## TiO2 (P42/mnm), (100) surface, rutile-type structure, 18.4 Å slab, relaxed in the 1×1 cell, cut between atomic planes 0.50 Å apart, with O outermost on both sides
r²SCAN results
remark: may be a surface state
ionization energy from the highest occupied level: 7.82 eV

## GaN (P63mc), (11-20) surface, wurtzite structure, 19.1 Å slab, relaxed in the 1×1 cell, cut between atomic planes 1.59 Å apart, with Ga and N outermost on both sides
r²SCAN results
remark: may be a surface state
ionization energy from the highest occupied level: 6.05 eV

## La2O3 (No. 164), (0001) surface plane, A-type structure, 18.4 Å slab, relaxed in the 1×1 cell, cut between atomic planes 1.79 Å apart, with O outermost on both sides
r²SCAN results
remark: may be a surface state
ionization energy from the highest occupied level: 5.71 eV

## Al2O3 (No. 167), cleavage along a (01-12) plane decorated with H interstitials, corundum-type structure, 8.2 H per nm² or 2 per primitive cell of the plane, neutral cell, cut between atomic planes 1.35 Å apart, with O outermost on both sides, with H on the relaxed surface after cleaving
r²SCAN results
remark: may depend on the slab's thickness; may be a surface state
energy to raise an electron from the highest filled state to the vacuum level at the face with H: 5.84 eV

## C (No. 227), (111) surface plane, 18.5 Å slab, cut between atomic planes 1.54 Å apart, reconstructed in a cell of 2.52 × 4.36 Å
r²SCAN results
remark: may be a surface state
ionization energy from the highest occupied level: 5.00 eV

## Ga2O3 (No. 12), (-111) surface plane, β-gallia-type structure, axes b < c < a, β = 104°, 16.1 Å slab, relaxed in the 1×1 cell, cut between atomic planes 0.30 Å apart, with O outermost on both sides
r²SCAN results
remark: may be a surface state
ionization energy from the highest occupied level: 7.17 eV

## MgF2 (No. 136), (101) surface plane, rutile-type structure, 17.7 Å slab, relaxed in the 1×1 cell, cut between atomic planes 1.00 Å apart, with F outermost on both sides
r²SCAN results
remark: may be a surface state
ionization energy from the highest occupied level: 8.79 eV